Simulation summary

## NbAl3 in I4/mmm, D022 structure, in hydrostatic tension
RPBE results
hydrostatic stress σ_h (tension positive) at 0.8% average linear strain: 2.77 GPa
hydrostatic stress σ_h (tension positive) at 2% average linear strain: 6.40 GPa
hydrostatic stress σ_h (tension positive) at 4% average linear strain: 11.2 GPa
hydrostatic stress σ_h (tension positive) at 6% average linear strain: 14.8 GPa
hydrostatic stress σ_h (tension positive) at 8% average linear strain: 17.3 GPa
hydrostatic stress σ_h (tension positive) at 10% average linear strain: 19.0 GPa